Calculated properties

formula & space group & case & method & remark & result \\
\hline
Rb$_{2}$KNb$_{3}$O$_{9}$ & P3m1 & - & DFT-PBEsol & - & cell volume per atom 13.2 Å3/atom \\
Zr$_{7}$CN$_{6}$ & C2/m & - & optB88-vdW & - & DOS within ~0.4 eV of E$_{F}$ 0.319 states/eV per atom \\
SnGeSeTe & Pm & neutral tellurium vacancy defect, 32-atom cell & DFT-HSE06 & - & calculated E$_{LUMO}$ − E$_{HOMO}$ 0.179 eV \\
InAl$_{2}$P$_{2}$As & Cm & neutral arsenic-on-phosphorus antisite defect (next to 3 Al and 1 In), 36-atom cell & DFT-HSE06 & - & calculated largest energy gap near the Fermi level 2.184 eV; calculated E$_{LUMO}$ − E$_{HOMO}$ 2.184 eV \\
AgBSe$_{2}$ & - & two-dimensional structure & DFT (LDA) & - & electron affinity (EA) 4.15 eV \\
Ti$_{2}$V$_{3}$C$_{4}$ & C2/m & substitutional tungsten on the vanadium site (5-fold site), 1 in 9 & PBEsol+DMFT & - & largest paramagnetic-state d-shell local moment at long times 0.115 μB; largest instantaneous d-shell magnetic moment 1.741 μB \\
Sc$_{5}$GeSe$_{2}$S$_{3}$ & C2/m & - & DFT (LDA) & - & DOS within ~0.4 eV of E$_{F}$ 0.238 states/eV per atom \\
MgSnO$_{2}$ & Ama2 & - & DFT-HSE06 & - & calculated largest energy gap near the Fermi level 3.027 eV; calculated E$_{LUMO}$ − E$_{HOMO}$ 3.027 eV \\
Sb3As5Te6 & Pm & - & DFT-HSE06 & - & formation enthalpy 0.01 eV per atom \\
Hf$_{4}$Se$_{5}$Te$_{3}$ & Pm & neutral tellurium self-interstitial, 24-atom cell, from the pure elements & DFT (LDA) & doubtful: it includes the strain energy of another functional's geometry & formation energy E$_{f}$ 2.05 eV \\
Ba$_{5}$Bi$_{2}$O$_{2}$ & P4/mmm & substitutional tin on the bismuth site (12-fold site), 1 in 8 & vdW-DF-C09 & doubtful & total spin moment per cell 0.000 μB; largest atomic spin magnetic moment 0.000 μB \\
RuNi$_{4}$Pd & P4/mmm & - & LDA (VWN) & doubtful & magnetic moment 0.17 μ_B/atom \\
In3Ga2PAs4 & Cm & (010) surface, 8.3 Å film & DFT-r2SCAN & - & VBM depth below vacuum 5.24 eV \\
KOsOCl$_{4}$ & C2/m & - & r²SCAN+D3(BJ) & - & DOS within ~0.2 eV of E$_{F}$ 0.541 states/eV per atom; spin polarization near E$_{F}$ -69.79 % \\
BaAg$_{2}$F$_{8}$ & I422 & neutral silver vacancy defect, 33-atom cell & DFT-HSE06 & - & calculated E$_{LUMO}$ − E$_{HOMO}$ 0.424 eV; total spin moment per cell 1 μB; largest atomic spin magnetic moment 0.226 μB \\
Sc$_{2}$ZrO & Cmmm & (1 0 0) slab, 4.8 Å film & DFT-HSE06 & - & DOS within ~0.2 eV of E$_{F}$ 0.883 states/eV per atom \\
Cr$_{2}$Pd$_{2}$C & - & (10$\bar{1}$1) thin film, about 7 Å thick (on the ordered crystal's own axes) & DFT-PBEsol & doubtful & a 2.775 angstrom; b-axis lattice constant 17.31 angstrom; mean distance to the closest neighbouring atom 2.198 angstrom; thickness between the outermost atoms 6.108 angstrom \\
Sc$_{2}$Pd$_{3}$Sn$_{2}$ & R3m & - & DFT-PBEsol & - & lowest zone-centre optic mode frequency (negative when imaginary) 68.84 1/cm \\
Mg2Cd2STe3 & Cm & (010) surface, 4.4 Å film & DFT-HSE06 & - & electron affinity (EA) 3.05 eV \\
WRh$_{5}$ & P$\bar{6}$2m & - & MACE-MPA-0 (machine-learned potential) & - & elastic modulus C$_{44}$ 112.9 GPa; Poisson's ratio (Voigt–Reuss–Hill average) 0.300; polycrystalline P-wave velocity 5.915 km s⁻¹; polycrystalline transverse sound velocity 3.160 km s⁻¹; Debye temperature from elastic constants 433.1 K \\
Hf$_{2}$CSe & R3m & - & r²SCAN+SOC & - & DOS within ~0.4 eV of E$_{F}$ 0.151 states/eV per atom \\
ZrSnSSe$_{3}$ & Pmn2$_{1}$ & two-dimensional structure, 1 layer & r²SCAN+D3(BJ) & doubtful & VBM depth below vacuum 6.20 eV \\
ZrTa$_{5}$Ru$_{6}$ & P2/m & (0 0 1) slab, 20.4 Å film & DFT-PBEsol & - & DOS within ~0.2 eV of E$_{F}$ 0.689 states/eV per atom \\
Ir$_{3}$Pt & C2/m & substitutional silver on the platinum site, 1 in 9 & DFT-r2SCAN & - & a 4.744 angstrom; b-axis lattice constant 2.739 angstrom; unit-cell edge length c 9.069 angstrom; mean dopant–neighbour distance over the 12 closest atoms 2.769 angstrom; relative variation of the volume per atom 0.220 % \\
CaYIr & F$\bar{4}$3m & (1 1 0) slab, 21.4 Å film & r²SCAN+D3(BJ)-ATM+SOC & - & WF 3.04 eV \\
CsAgF$_{3}$ & Cmmm & - & DFT-r2SCAN & - & a 8.933 angstrom; b-axis lattice constant 8.933 angstrom; unit-cell edge length c 4.378 angstrom \\
geikielite (MgTiO$_{3}$) & - & substitutional iron on the magnesium site, 1 in 8 & DFT-HSE06 & - & calculated E$_{LUMO}$ − E$_{HOMO}$ 2.404 eV; total spin moment per cell 4 μB; largest atomic spin magnetic moment 3.648 μB \\
Mg$_{2}$ScPd$_{2}$ & P$\bar{3}$m1 & - & PET-OMAD-S (machine-learned potential) & without LO-TO splitting & maximum zone-center phonon frequency (no LO-TO splitting) 272 1/cm \\
Sc4SnGeO4 & Cmmm & - & DFT-PBEsol & - & R(589 nm) 23.60 %; refractive index at 589 nm 2.070; k (589 nm) 1.189; refractive index at 193 nm 1.387; k (193 nm) 1.195 \\
Sr$_{2}$Ca$_{3}$Ir$_{2}$ & P$\bar{1}$ & - & DFT (LDA) & - & DOS within ~0.4 eV of E$_{F}$ 0.476 states/eV per atom \\
HfZr2Cu & P4/mmm & (110) surface, 6.7 Å film & DFT-r2SCAN & - & DOS within ~0.2 eV of E$_{F}$ 1.385 states/eV per atom \\
Co4Pd3 & P3m1 & Cd substituting for Pd (site 1 of 6), 16.7% Cd & r²SCAN+rVV10 & - & DOS within ~0.4 eV of E$_{F}$ 0.818 states/eV per atom; spin polarization near E$_{F}$ -66.27 %; total spin moment per cell 17.15 μB; largest atomic spin magnetic moment 2.179 μB \\